Simulation summary

[r2SCAN+rVV10] hydrogen-passivated Si(100)-2×1 surface with one hydrogen atom on each dimer atom, etch step (*Si)2(*SiH)SiI + HI(g) → (*Si)2SiI2 + *SiH2 (HI breaking the Si-Si dimer bond), 1.18 nm² surface cell: change in supercell dipole along the outward surface normal, from the pre-reaction surface to the post-reaction surface free of gaseous products = 0.07 e Å